With PET-MAD-S 1.6 (machine-learned potential), we obtain for cubic ZrPd2Sn [Fm-3m] a volume of 17.9 Å³/atom.

With PBEsol, we obtain for trigonal CoPdAg2In [P3m1] (+1.6% biaxial strain in the (0001) plane) a volume of 17.8 Å³/atom.